First-principles data

LiFeS2 (I-42d) by GGA-PBE → net spin moment 0.00 Bohr magnetons per atom
CuZn3 (R-3m) by r²SCAN → net spin moment 0.00 Bohr magnetons per atom
Rh2VSb (I4/mmm) by r²SCAN → net spin moment 0.00 Bohr magnetons per atom
BaCuTeF (P4/nmm) by HSE → net spin moment 0.00 Bohr magnetons per atom